First-principles data

Ti2Pd3Cu4 in C2/m / DFT (r2SCAN) (remark: metallic, and in good metals electrons carry most of the heat) / bulk-to-shear modulus ratio: 2.77 / longitudinal sound velocity: 5.29 km s⁻¹ / transverse sound velocity: 2.61 km s⁻¹ / average elastic wave velocity v_m: 2.93 km s⁻¹ / θ_D: 366 K / theoretical minimum κ_L: 1.0 W/(m K)
Y3Mg3PdCuAl in P-6 / DFT (r2SCAN) (remark: metallic, and in good metals electrons carry most of the heat) / bulk-to-shear modulus ratio: 2.43 / longitudinal sound velocity: 4.76 km s⁻¹ / transverse sound velocity: 2.45 km s⁻¹ / average elastic wave velocity v_m: 2.74 km s⁻¹ / θ_D: 290 K / theoretical minimum κ_L: 0.68 W/(m K)
cubic V-Mn-In compound V6MnIn in Pm-3, #200 / DFT (r2SCAN) (remark: metallic, and in good metals electrons carry most of the heat) / bulk-to-shear modulus ratio: 1.81 / longitudinal sound velocity: 6.23 km s⁻¹ / transverse sound velocity: 3.51 km s⁻¹ / average elastic wave velocity v_m: 3.91 km s⁻¹ / θ_D: 481 K / theoretical minimum κ_L: 1.3 W/(m K)
murdochite-type Ni6MnO8 in Fm-3m, #225 / r2SCAN+U / bulk-to-shear modulus ratio: 1.93 / longitudinal sound velocity: 7.13 km s⁻¹ / transverse sound velocity: 3.95 km s⁻¹ / average elastic wave velocity v_m: 4.40 km s⁻¹ / θ_D: 615 K / theoretical minimum κ_L: 1.8 W/(m K)